Q: What does HISS give for Pb2UTeO8(001) surface (P2_1/c, No. 14) (film 7.9 angstroms in thickness)?
A: The electron affinity (EA) is 2.67 eV.

Q: What does rVV10 give for an atomically thin sheet of ordered PtSe1.5Te0.5 (Pm, No. 6) (1 monolayer) (remark: doubtful)?
A: The electron affinity (EA) is 4.29 eV.

Task: estimate the GGA-PBEsol result for the (001) surface of CsKO (C2/m) (20.3 Å film).
Answer: electron affinity (EA) 1.31 eV

Task: estimate the r²SCAN result for HgCd2O3(11-20) surface (R-3m, No. 166) (film 3.4 angstroms in thickness).
Answer: electron affinity (EA) 4.07 eV

Task: estimate the GGA-PBEsol result for ordered ZnSe0.5Te0.5(110) surface (I-42d, No. 122) (film 10.4 angstroms in thickness).
Answer: electron affinity (EA) 3.67 eV

Task: estimate the r²SCAN+D3(BJ) result for AlSb(110) surface (P4_2/mnm, No. 136) (film 13.3 angstroms in thickness).
Answer: electron affinity (EA) 4.23 eV
Experiment gives AlSb (F-43m) an electron affinity of 3.65 eV (single crystal, (110) face, photoelectric threshold minus gap).

Q: What does HSE give for CdPb3S2Se2(11-20) surface (R-3m, No. 166) (film 4.2 angstroms in thickness)?
A: The electron affinity (EA) is 2.85 eV.

Task: estimate the r²SCAN+D3(BJ)-ATM result for Cu3O2F2(010) surface (P2_1/c, No. 14) (film 12.0 angstroms in thickness).
Answer: electron affinity (EA) 5.22 eV